Simulation summary

Experimentally, CuAlS2 (I-42d) has a band gap of 3.45 eV and a density of 3.47 g/cm³ (chalcopyrite). HSE06+D3 gives chalcopyrite CuAlS2 [I-42d] a calculated E_g^dir of 3.13 eV, a density ρ of 3.58 g/cm^3 and an E_hull (compound itself excluded from the hull) of -50 meV atom⁻¹.